Simulation summary

With G₀W₀@r²SCAN (with r²SCAN's spin-orbit coupling added), we obtain for BeCdGe2P4 in No. 82 a calculated smallest direct gap from G0W0 with spin-orbit coupling of 2.08 eV and a calculated minimum direct gap minus fundamental gap from G0W0 with spin-orbit coupling of 0.31 eV.